Simulation summary

With rev-vdW-DF2//r2SCAN+rVV10, we obtain for the reaction Hf* + 4 F* + 2 SiCl4(g) → HfF2Cl2(g) + 2 SiFCl3(g) at the added Hf atom (originally bonded to 6 F) on HfF4(100) with one added HfF4 unit (1.52 nm² cell) (remark: r2SCAN+rVV10 missed its lab check on which materials etch) a ΔE_overall per atom removed of 0.85 eV.
Calculations on the reaction Ir(acac)2* → Ir(CH3C(O)CHC(CH2)O)(acac)* + H* on Si-terminated IrSi(011) (axes b < a < c) (acac: acetylacetonate) with RPBE//rev-vdW-DF2 yield a reaction barrier measured from the adsorbed reactant of 0.75 eV.
Calculations on an O atom (bonded to 3 In and 1 Zn; 3.39 Å from the defect) at interstitial H (charge -1; as a hydroxyl; nearest metals Zn at 2.4 Å, In at 2.7 Å, In at 2.8 Å, Zn at 2.9 Å and In at 2.9 Å) in amorphous InGaZnO4 of low density (4.75 g/cm³) with HSE06 on r2SCAN geometries (remark: such values missed their lab check; a learned potential made the glass; metals trap two of the electrons, and in HSE06 such forms are almost never as stable as charge +1; includes a lasting rearrangement of the glass) yield a C_Q(¹⁷O) of -2.73 MHz.
Calculations on the NbOI₂-type phase of monolayer NbOI₂ (lowest form kept from a search in a 1×2 cell, on the polar form's lattice, space group Pm) with r2SCAN+rVV10 (remark: not checked against measurements; only roughly relaxed, and may have returned to the polar or another known form) yield a ΔE relative to the polar phase of 1.00 meV per 8-atom cell, a magnitude of the electrostatic potential step across it of 0.000 V and a thickness measured from the bottom atomic plane to the top atomic plane of 4.60 Å.
Calculations on interstitial Ni in As2Se3 (C2/m) with r2SCAN+rVV10 with HSE06 band edges (remark: a lower state may be missing; a further charge may be stable; a charge may not be stable; this method missed its lab check) yield a maximum stable charge state of 2 e.
With PBEsol on HSE06 geometries, we obtain for an oxygen divacancy (V_O–V_O) in monoclinic HfO₂ (charge -3, spin 1/2, on the O site with 4 Hf at a mean 2.20 Å and the O site with 4 Hf at a mean 2.20 Å, about Ci symmetry, nucleus: Hf with 5 O at 2.09 to 2.38 Å, 3.17 Å from the atom with the most spin, mean of 2 alike) a Voronoi spin population of the atom of 0.128 electrons.
Calculations on the reaction Ni(CH3N(CH3)CH2C(CH3)O)* → Ni* + CH3N(CH3)CH2C(CH3)O* on Ni(111) with harmonic transition-state theory on RPBE//rev-vdW-DF2 (remark: close to its periodic image, so may depend on the cell's size) yield a decadic logarithm of the forward rate coefficient in s⁻¹ at 200 °C of -5.4, a decadic logarithm of the forward rate coefficient in s⁻¹ at 300 °C of -2.6, a decadic logarithm of the forward rate coefficient in s⁻¹ at 400 °C of -0.6 and a log10(k_rev/s⁻¹) at 300 °C, per site at unit coverages of 8.9.
Calculations on a Ga atom (with a share of the trapped electrons; neighbours O at 1.85, 1.93 and 1.99 Å; nearest metal Ga at 2.47 Å; 1.46 Å from the defect) at an O vacancy holding one H (charge -1; as H on metal; the missing O was bonded to 4 Ga; nearest metals Ga at 1.2 Å, Ga at 1.5 Å, Ga at 3.2 Å, Ga at 3.4 Å and Ga at 3.4 Å) in Ga₂O₃ in the amorphous state with r2SCAN meta-GGA (remark: such values missed their lab check; a learned potential made the glass; metals trap two of the electrons, and in HSE06 such forms are almost never as stable as charge +1) yield a ⁷¹Ga NMR quadrupolar coupling parameter C_Q of 25.2 MHz and a η_Q of 0.44.
With PBE0-D3(BJ)/SMD//B3LYP-D4, we obtain for H₂SO₄-mediated Si–O bond scission in the SiO₂ model cluster Si(OSiH₃)₃-OH in water (3 further explicit waters, etchant at 1 mol/L, its parts already together, associative path) (remark: this method missed its lab check) a ΔG(separated reactants → reactant complex) at 25 °C of 18.7 kJ mol⁻¹, a ΔG_TS1 referenced to the separate reactants (Si–O bond making and H transfer, T = 25 °C) of 80.0 kJ mol⁻¹, a G_rel of the intermediate (adduct, 25 °C, separated reactants as reference) of 69.8 kJ mol⁻¹, a Gibbs free energy of TS2 (Si–O bond cleavage with H transfer) relative to the separated reactants at 25 °C of 71.8 kJ mol⁻¹ and a Gibbs free energy change from the separated reactants to the product complex at 25 °C of 17.4 kJ mol⁻¹.
Calculations on the reaction SiCl* → Cl* + Si* on Si-terminated TiSi(210) (axes b < c < a) with optB88-vdW//rev-vdW-DF2 (remark: not checked against measurements) yield a reaction energy with each species adsorbed separately of -0.25 eV.
With DFT (PBEsol), we obtain for wurtzite AlN with In on 8.33% of the cation sites ((0001) film at -1% biaxial strain, one quasi-random Al44In4N48 cell) (remark: the same calculation in r2SCAN+rVV10 missed its lab check) a high-frequency relative permittivity ε_∞ perpendicular to c of 4.73 and an optical dielectric constant along the c-axis of 4.98.
With r2SCAN+rVV10, we obtain for Si dangling bond back-bonded to two Si and one O near the interface of the HfO₂/SiO₂/Si(001) stack (0.5 Å into the Si from interface 4, the lower (001) face of Si against SiO2, total charge 0, reaction: Si• + H2O → Si-OH + H) (remark: one path at one site in one model; the released atom ends up bonded, not free; not checked against measurements) a ΔE‡ (forward) of 1.42 eV, a reverse barrier of 1.55 eV and a reaction energy (negative = exothermic) of -0.13 eV.
With r2SCAN with a full core hole, we obtain for an O atom (neighbours Ga at 1.85 Å (which has 4 O), Zn at 2.10 Å (4 O), In at 2.11 Å (5 O)) in amorphous 1:3:2 indium-gallium-zinc oxide (defect-free, quenched sample 2, 1 eV broadening, energy scale calibrated to ZnO's measured peak) (remark: such values missed their lab check; a learned potential made the glass) an O K-edge onset energy (σ = 0.25 Mb) of 531.99 eV, an E_centroid (O K-edge XAS, 528–548 eV) of 538.16 eV, an O K-edge XANES peak energy (peak 1 of 2) of 533.7 eV and an O K-edge XAS peak position (peak 2 of 2) of 542.7 eV.
Calculations on CaZrO₃ in its perovskite form ((001) film at -2% biaxial strain, space group P21/m) with DFT (PBEsol) (remark: not checked against measurements) yield a strain energy with respect to the stress-free structure of 50.5 meV per formula unit and an average in-plane stress σ_avg (> 0 for tension) of -6.5 GPa.
With rev-vdW-DF2, we obtain for crystalline Ni(C₅H₅)₂ (molecular crystal, space group P21/c, 2 formula units per primitive cell, an ordered model of a disordered crystal) (remark: this method missed its lab check on differences between like compounds; melting and decomposition are ignored; this method overstates metal-organics' vapor pressures, on average over tenfold; this functional's sublimation energies depend on the pseudopotentials) a decadic logarithm of the saturation pressure p_sat in Pa at 0 °C of -0.4, a decadic logarithm of the saturation pressure p_sat in Pa at 25 °C of 0.8, a decadic logarithm of the saturation pressure p_sat in Pa at 50 °C of 1.9, a decadic logarithm of the saturation pressure p_sat in Pa at 100 °C of 3.5 and a sublimation temperature T_sub at a vapour pressure of 1 mmHg of 330 K.
With scalar-relativistic r2SCAN, we obtain for an isolated Xe⁰–Ba⁰ atom pair (lowest electronic state found, classical scattering by the repulsive part of the potential, by centre-of-mass energy) (remark: not checked against measurements) a diffusion cross-section Q⁽¹⁾ at E = 100 eV of 7.07 Å², a diffusion cross-section Q⁽¹⁾ at E = 300 eV of 4.18 Å², a diffusion cross-section Q⁽¹⁾ at E = 1000 eV of 2.21 Å² and a diffusion cross-section Q⁽¹⁾ at E = 3000 eV of 1.16 Å².
Calculations on the gas-phase dissociative ionization e⁻ + MoO2 → MoO⁺ + O + 2 e⁻ with PBE0-D3(BJ)//ωB97X-D3(BJ) (remark: not checked against measurements; a ground state's spin is unsure) yield a thermodynamic threshold energy at 0 K of 13.79 eV.
Calculations on an excess K atom in non-crystalline GeO₂ (charge +1, mean over cells) with HSE06 on r2SCAN geometries (remark: not checked against measurements; a learned potential made the glass) yield a barrier to diffuse 10 Å from its lowest-energy site of 0.64 eV.
Calculations on Ti(CH₃)I₃ on the Al-terminated (110) surface of Al₃Ti with rev-vdW-DF2 (remark: this method missed its lab check) yield a formation energy (reference phases: Ti(s), CH₄(g), HI(g), H₂(g)) of -5.02 eV.
Calculations on a polycrystalline fluorite CoSi2 interconnect line with a 1 nm nonconducting liner (trench twice as deep as wide, 295 K, diffuse walls, grains as long as the conductor is wide) with PBEsol + a Boltzmann-Landauer line model (remark: not checked against measurements; some of the line model's inputs missed their lab checks; the grain boundaries' resistance may not be converged; a grain boundary is taken without spin, though a magnetic state lies lower; the grain boundaries' resistance may depend on the cell) yield a resistance per unit length for a 8 nm wide trench of 6270 Ω/μm, a resistance per unit length for a 10 nm wide trench of 2930 Ω/μm, a resistance per unit length for a 15 nm wide trench of 819 Ω/μm, a resistance per unit length for a 20 nm wide trench of 352 Ω/μm, a resistance per unit length for a 50 nm wide trench of 31.1 Ω/μm and a resistance per unit length for a 12 nm wide trench of 1630 Ω/μm.
Calculations on Mg at the Y position (Mg_Y) in YAG (Al₅Y₃O₁₂) (Ia3̄d, #230) with HSE06 hybrid DFT (remark: a further charge may be stable; not checked against measurements) yield a lowest stable charge state of -1 e.
With LC-ωPBE-D3(BJ)/SMD//B3LYP-D4, we obtain for the aqueous cleavage of the Si-O bond of Si(OH)2-O in the ring Si(OH)2O(Si(OH)2O)2 (a cluster model of strained SiO2) by water (3 further explicit waters, in pure water, associative path) (remark: this method missed its lab check) a ΔG(separated reactants → reactant complex) at 25 °C of -1.8 kJ mol⁻¹, a G_rel of the intermediate (adduct, 25 °C, separated reactants as reference) of 72.4 kJ mol⁻¹, a Gibbs free energy of TS2 (Si–O bond cleavage with H transfer) relative to the separated reactants at 25 °C of 80.8 kJ mol⁻¹ and a Gibbs free energy change from the separated reactants to the product complex at 25 °C of 8.2 kJ mol⁻¹.
With r2SCAN+rVV10, we obtain for an O atom (in a molecule with no bond to the surface; bonded to H and C; accepting 2 H bonds from O, donating an H bond to O) of intact adsorbed BuOH on α-cristobalite SiO2(101) with 4.9 single silanols per nm² (coverage 0.61 per nm²) an interatomic distance between bonded O and H atoms of 0.98 Å, an interatomic distance between bonded O and C atoms of 1.44 Å, a minimum H···A hydrogen-bond distance with this atom as acceptor A and O as donor of 1.73 Å, a H···A contact length of the donated hydrogen bond (A = O) of 1.86 Å and a z − z(top heavy atom of the adsorbate-free surface) of 1.0 Å.
With r2SCAN+rVV10, we obtain for the polar Pca2₁ phase of ZrO₂ with 12.5 cat.% Ga and F on 6.25% of anion sites (stress-free, one quasi-random Zr28Ga4O60F4 cell, single domain, axis 1 the long one and 3 along the polarization as counted from fluorite) (remark: not checked against measurements) a stiffness coefficient C11 of 296 GPa, a stiffness coefficient C22 of 355 GPa, a stiffness coefficient C33 of 370 GPa, a stiffness coefficient C23 of 128 GPa, a stiffness coefficient C13 of 88 GPa and a stiffness coefficient C12 of 112 GPa.